DFT results

Q: What does LAK on r2SCAN geometries give for an O atom (of a hydroxyl; neighbours Zn at 2.14 Å (which has 4 O), In at 2.24 Å (6 O), In at 2.38 Å (6 O); H at 0.988 Å; 0.99 Å from the defect) at interstitial H (charge -1; as a hydroxyl; nearest metals In at 2.6 Å, In at 2.6 Å, In at 2.8 Å, In at 2.9 Å and Zn at 2.9 Å) in amorphous In-Ga-Zn-O (In:Ga:Zn = 10:1:1) (remark: such values missed their lab check; a learned potential made the glass; metals trap two of the electrons, and in HSE06 such forms are almost never as stable as charge +1; includes a lasting rearrangement of the glass)?
A: The oxygen-17 quadrupolar coupling C_Q is -5.63 MHz and the electric field gradient asymmetry parameter is 0.25.

Task: estimate the harmonic transition-state theory on RPBE//rev-vdW-DF2 result for the reaction Si2Cl6* → 2 SiCl3* on Si-terminated IrSi(011) (axes b < a < c) precovered with 3.8 PF3 per nm² (1.57 nm² cell) (remark: only an estimate, as no saddle converged; may be too fast, as any rise to the separated fragments isn't counted).
Answer: log10 of the reactive sticking coefficient at 300 °C, neglecting site blocking by the layer -49.5

Q: What does DD-r2SCAN give for a nitrogen substitutional on oxygen (N_{O}) in C-type yttrium(III) oxide (μ_tot(q = +4) = 1 μB, μ_tot(q = +3) = 2 μB, q = +3 in a metastable atomic configuration) (remark: it has rearranged away from the named sites; one charge is never the lowest (negative U))?
A: The (4+/3+) defect level above the top of the valence band is 3.49 eV and the (4+/3+) defect level below the bottom of the conduction band is 3.32 eV.

Task: estimate the PBEsol on HSE06 geometries result for Se on O's site in monoclinic HfO2 (space group P21/c) (charge +1, spin 1/2, on the O site with 3 Hf at a mean 2.08 Å, about C1 symmetry, nucleus: Se with 2 O at 2.44 to 2.55 Å and 4 Hf at 2.49 to 2.91 Å, part of the defect and with the most spin) (remark: this charge is never the stable one).
Answer: site spin magnetisation (Voronoi-cell integration) 0.477 electrons

Task: estimate the r2SCAN with HSE06 band edges result for a bromine substitutional on sulfur (Br_{S}) in cubic zinc(II) sulfide (chemical potentials referenced to the elemental phases) (remark: not checked against measurements).
Answer: defect formation energy at mid-gap 0.65 eV and equilibrium charge state for a mid-gap Fermi level 1 e

Q: What does ωB97X-D3(BJ) give for the gas-phase ligand exchange Sc(MeCp)3 + Al(CH3)3 → Sc(MeCp)2(CH3) + Al(MeCp)(CH3)2?
A: The length of the newly formed Sc–C bond in the first product is 2.22 Å, the Mayer bond order of the first product's new scandium–carbon bond is 1.02, the Hirshfeld charge q(Sc) in the first product is 0.45 e, the length of the newly formed Al–C bond in the second product is 2.25 Å, the Mayer bond order of the new Al-C bond in the second product is 1.84 and the Hirshfeld partial charge q(Al) in the second product is 0.49 e.

Task: estimate the PBEsol on HSE06 geometries result for a vacancy–tungsten defect pair (Vac_{Zr}–W_{Hf}) in ordered Hf0.5Zr0.5O2 (space group Pc, No. 7) (polar orthorhombic phase, Hf and Zr in alternate (001) planes, charge -3, spin 1/2, about C1 symmetry, nucleus: Zr with 7 O at 2.04 to 2.25 Å, 3.47 Å from the atom with the most spin) (remark: not checked against measurements).
Answer: ⁹¹Zr quadrupole coupling constant C_Q 17.3 MHz

Q: What does PBEsol on HSE06 geometries give for C on O's site next to Nb on Zr's site in monoclinic ZrO2 (space group P21/c) (charge 0, spin 1/2, on the O site with 4 Zr at a mean 2.21 Å, about C1 symmetry, nucleus: Zr with 6 O at 2.04 to 2.29 Å and 1 C at 2.38 Å, 2.38 Å from the atom with the most spin) (remark: hardly checked against measurements for such a metal; this charge is never the stable one; the isotropic part lacks core polarization)?
A: The anisotropic component (A∥ − A_iso)/2 of the ⁹¹Zr hyperfine tensor is -12.4 MHz.

Q: What does DFT-HSE06 give for H interstitial near the Ge(001) interface with SiO2 (5.6 Å into the amorphous SiO2 from interface 2, bonded to 1 O at charge +1, bonded to 1 Si at charge -1, Fermi level at the VBM of Ge, against H2 molecules) (remark: one site in one model; not checked against measurements)?
A: The defect formation energy in charge state 0 is 2.54 eV and the defect formation energy in charge state -1 is 2.53 eV.

Task: estimate the r2SCAN on rescaled PBEsol geometries result for a substrate-free layer, 1.1 nm thick, parallel to the (110) plane of Ni (nickel) (space group Fm-3m, No. 225) (at 300 K, for charge transport in the [001] direction in a slab of 9 atomic planes) (remark: not checked against measurements).
Answer: width-normalised Sharvin conductance G_Sh/W 18.2 G₀/nm, specific ballistic conductance G_b/A 1.27 ×10¹⁵ S/m², area-normalized ballistic conductance relative to bulk 0.758, σ/σ_bulk (same constant τ) 0.714 and majority-spin ballistic conductance fraction G_maj/(G_maj + G_min) 37 %

Q: What does RPBE on r2SCAN+rVV10 geometries give for a shorted FeCAP made of (001)-oriented Pca21 Hf0.5Zr0.5O2 and Mo(110) electrodes (8 cation planes thick, ordered alloy, bcc Mo strained to fit the film, abrupt single-domain model, polarization counted from cubic fluorite, with Zn in place of all the outermost cations and 1 O removed for each outermost cation at its top interface, polarized away from the top interface) (remark: not checked against measurements)?
A: The Φ_n(top interface) − Φ_n(stoichiometric top interface) is 0.78 eV.

Task: estimate the r2SCAN+rVV10 result for the reaction S-S + H2O → S-OH + H-S of one molecule with one S-S bond in amorphous phase of GeS2 (at one typical 2.05 Å bond, attacked S bonded to 1 S and 1 Ge, leaving S bonded to 1 S and 1 Ge at 101° to the bond) (remark: a learned potential made the glass; the highest of 2 saddles).
Answer: ZPE correction to the barrier measured from the separated reactants (free gas and empty glass) -0.06 eV

Task: estimate the DFT-r2SCAN result for a Ga atom (with a share of the trapped electrons; neighbours O at 1.96, 2.04, 2.07 and 2.17 Å; nearest metal Ga at 2.87 Å; 1.81 Å from the defect) at an O vacancy holding one H (charge -1; as H on metal; the missing O was bonded to 1 In and 2 Ga; nearest metals In at 1.8 Å, Ga at 1.8 Å, Ga at 2.4 Å, Ga at 3.2 Å and Ga at 3.3 Å) in amorphous In-Ga-Zn-O (In:Ga:Zn = 1:4:1) (remark: a learned potential made the glass; metals trap two of the electrons, and in HSE06 such forms are almost never as stable as charge +1).
Answer: sphere-projected s population difference for the same atom (defective minus defect-free) 0.12

Task: estimate the rev-vdW-DF2//r2SCAN+rVV10 result for O3 on GaN(10-10) with full OH coverage of the top Ga atoms and full H coverage of the top N atoms (one per atom) (molecularly adsorbed at 1.01 per nm²) (remark: not checked against measurements).
Answer: adsorption energy (negative if bound) -0.39 eV

Task: estimate the r2SCAN on HSE06 geometries result for a silicon–aluminum defect pair (Si_{N}–Al_{Si}) in beta-trisilicon tetranitride (charge +1, spin 1/2, on the N site with 3 Si at a mean 1.73 Å, about C1 symmetry, nucleus: N with 2 Si at 1.70 to 1.71 Å and 1 Al at 1.78 Å, 2.94 Å from the atom with the most spin) (remark: this charge is never the stable one).
Answer: site spin magnetisation (Voronoi-cell integration) 0.085 electrons

Q: What does HSE06 on r2SCAN geometries give for the recoil ejection of F from the surface of F-modified H-Si(110) (originally one H on each top Si, 4.8 F/nm² in place of H) (fluorine at a depth of 0.01 Å from the slab's highest atom, attached through 1 F–Si bond, recoiling perpendicularly outward, 0 K, 1.25 nm² cell) (remark: the same calculation in r2SCAN missed its lab check on differences between elements' cohesive energies)?
A: The unrelaxed removal energy of neutral F (all atoms fixed) is 5.66 eV.

Task: estimate the transition-state theory with Eckart tunneling on ωB97M-V//ωB97X-D3(BJ) result for the protolysis reaction PtF6(g) + (CH3)3CNH2(g) → Pt((CH3)3CNH)F5(g) + HF(g) (remark: this method missed its lab check on rates; in ωB97M-V at 300 °C it's limited by collisions, so only an upper bound; overstated, as the saddle lies below the reactants; strong spin-orbit coupling is left out).
Answer: log10 of the high-pressure-limit rate constant (cm³ molecule⁻¹ s⁻¹) at 100 °C -9.5, log10 of the high-pressure-limit rate constant (cm³ molecule⁻¹ s⁻¹) at 200 °C -9.5, log10 of the high-pressure-limit rate constant (cm³ molecule⁻¹ s⁻¹) at 300 °C -9.4 and log10 of the high-pressure-limit rate constant (cm³ molecule⁻¹ s⁻¹) at 400 °C -9.4

Q: What does DFT-PBEsol give for the band of the N-C stretch of CH2 bonded to C and N (mixed with the N-C stretch of CH3 bonded to N; one mode per cell) at the reacting site before the step O-Hf(NEtMe)(OH)2* + H2O → O-Hf(OH)3* + HNEtMe (earlier: Hf(NEtMe)4 binds at O-H and loses NEtMe as HNEtMe, then H2O replaces the grafted group's NEtMe with OH, releasing HNEtMe (twice)) on α-cristobalite SiO2(101) with 4.9 single silanols per nm² (1.6 nm² cell) (remark: such values missed their lab check in r2SCAN+rVV10)?
A: The harmonic vibrational frequency is 1161 cm^-1.

Q: What does rev-vdW-DF2 give for the band of the rock of CH3 bonded to Al (the higher in wavenumber of 2 such; 2 modes per cell) at the reacting site after the step O-SiMe3* + AlMe3 → O-AlMe2* + SiMe4 (earlier: SiMe3(NMe2) binds at O-H and loses NMe2 as HNMe2) on hydroxylated α-Al2O3(0001) (15.3 bridging OH/nm²) (A_cell = 1.4 nm²) (remark: not checked against measurements; the product may have lower forms)?
A: The IR band intensity per simulation cell (electric field along the surface normal) is 14 km/mol.

Q: What does DFT-HSE06 give for a tin substitutional on aluminum (Sn_{Al}) in w-aluminium nitride (charge 0, spin 1/2, about Cs symmetry, nucleus: N with 3 Al at 1.85 to 1.88 Å and 1 Sn at 2.16 Å, 2.16 Å from the atom with the most spin, mean of 3 alike) (remark: this charge is never the stable one)?
A: The isotropic hyperfine parameter A_iso of ¹⁴N is 70.2 MHz, the ¹⁴N anisotropic hyperfine constant b (A∥ = a + 2b) is 7.39 MHz, the ¹⁴N nuclear quadrupole coupling constant is 1.07 MHz, the asymmetry parameter η is 0.19, the site spin magnetisation (Voronoi-cell integration) is 0.155 electrons and the N_s↑ − N_s↓ in the atom's PAW sphere is 0.023 electrons.

Q: What does r2SCAN+rVV10 give for a shorted capacitor of wurtzite Al0.67Sc0.33N (0001) between Au(001) electrodes (8 cation planes thick, ordered alloy with zigzag chains of the rarer cation, fcc Au strained to fit the film, abrupt single-domain model) (remark: not checked against measurements)?
A: The lower principal epitaxial strain of the electrode on the film (tensile positive) is -3.1 % and the higher principal epitaxial strain of the electrode on the film (tensile positive) is 1.2 %.

Task: estimate the HSE06 on r2SCAN geometries result for an O atom (bonded to 3 In; 3.38 Å from the defect) at an O vacancy (charge 0; the missing O was bonded to 3 In; nearest metals In at 1.5 Å, In at 2.3 Å, In at 2.8 Å, In at 3.8 Å and In at 3.9 Å) in amorphous In-Ga-Zn oxide (In:Ga:Zn = 4:1:1) (remark: such values missed their lab check; a learned potential made the glass; includes a lasting rearrangement of the glass).
Answer: oxygen-17 quadrupolar coupling C_Q 2.36 MHz

Q: What does harmonic transition-state theory on rev-vdW-DF2 give for the reaction AlH3(N(CH3)3)* → AlH2(N(CH3)3)* + H* on Al-terminated Al3Ta(110) precovered with 17.9 Ta per nm² (lateral cell area: 1.4 nm²) (remark: this method missed its lab check on clean surfaces' barriers; no saddle, as the path falls straight to the products; may be too fast, as any rise to the separated fragments isn't counted)?
A: The log₁₀ of the surface reaction probability per collision from the gas phase at 300 °C is 0.0.

Task: estimate the DFT-r2SCAN result for BAs (F-43m) at 6.25% Mg occupancy of the B site (2.3×10²¹ Mg atoms per cm³) (periodic charge-neutral doping, pristine r2SCAN lattice constants, SOC not included) (remark: not checked against measurements).
Answer: free-hole count per dopant 1

Q: What does LAK on r2SCAN geometries give for a Zn atom (bonded to 4 O; 3.14 Å from the defect) at interstitial H (charge +1; as a hydroxyl; nearest metals Ga at 2.3 Å, Zn at 2.3 Å, Ga at 2.6 Å, Ga at 2.7 Å and Ga at 2.8 Å) in amorphous gallium zinc oxide with an atomic Ga:Zn ratio of 5:1 (remark: such values missed their lab check; a learned potential made the glass; includes a lasting rearrangement of the glass)?
A: The ⁶⁷Zn quadrupole coupling constant (C_Q) is 13.1 MHz.

Q: What does HSE06 on r2SCAN geometries give for an O atom (bonded to 2 In and 2 Zn; 2.47 Å from the defect) at interstitial H (charge -1; as H on metal; nearest metals Ga at 1.6 Å, Zn at 1.9 Å, Zn at 3.1 Å, In at 3.2 Å and In at 3.3 Å) in amorphous In-Ga-Zn-O (In:Ga:Zn = 2:1:3) (remark: such values missed their lab check; a learned potential made the glass; usually not the lowest form at this charge; includes a lasting rearrangement of the glass)?
A: The oxygen-17 quadrupolar coupling C_Q is 2.34 MHz.

Task: estimate the ωB97X-D3(BJ) result for the transition state of the gas-phase protolysis TaH2Cp2I + HI → TaHCp2I2 + H2 (singlet path).
Answer: imaginary frequency ν‡ (absolute value) 251 cm^-1 and Hirshfeld fragment charge (first reactant) 0.64 e

Q: What does optB88-vdW on rev-vdW-DF2 geometries give for an ordered monolayer of the carboxylic acid C7H6O2 (R-COOH → RCOO* + ½ H2, R = phenyl) on clean Cu(110) single-crystal surface (4.46 molecules/nm², 2 per cell) (remark: not checked against measurements; a thicker slab binds a little more weakly)?
A: The energy of reaction per attached molecule starting from the unfunctionalised substrate and the gas (negative if downhill) is -1.71 eV.

Q: What does DFT-r2SCAN give for Cl diffusion in fcc Ir along the Σ3 (111) symmetric tilt grain boundary with tilt axis [1-10] (remark: this method missed its lab check)?
A: The activation energy for migration of the Cl–vacancy pair on Ir sites along [1-10] is 3.12 eV and the activation energy for migration of the Cl–vacancy pair on Ir sites along [11-2] is 3.12 eV.

Q: What does ωB97X-D3(BJ) give for an intermediate of the gas-phase oxidative addition NbCp(CO)3 + CH4 → NbH(CH3)Cp(CO)3 (spin singlet, new bonds made and old ones not yet broken, off-path)?
A: The S − ΣS(free reactants) at 298 K, 1 bar is -130.4 J/(mol K) and the Hirshfeld fragment charge (first reactant) is -0.08 e.

Q: What does DFT-HSE06 give for a normal Hf–O bond near the HfO2/Ge interface on the (001) face (1.8 Å into the amorphous HfO2 from interface 1, the upper (001) face of Ge against HfO2, total charge 0, reaction: among the atoms of Hf-O + H2O, a step that breaks Ge-Ge, O-Hf, O-Hf, Hf-O and O-H and forms Ge-O, Hf-O, Hf-O and O-H) (remark: one path at one site in one model; a more direct path may be much lower; an end point may not be fully relaxed; not checked against measurements)?
A: The energy of the transition state relative to the final state is 2.40 eV.

Task: estimate the rev-vdW-DF2 result for the reaction Al(N(CH3)2)2(acac)* → Al(N(CH3)2)(acac)* + N(CH3)2* on Al-terminated Ni2Al3(10-11) (acac: acetylacetonate) (remark: this method puts whole depositions too far uphill).
Answer: reaction energy with each species adsorbed separately -0.31 eV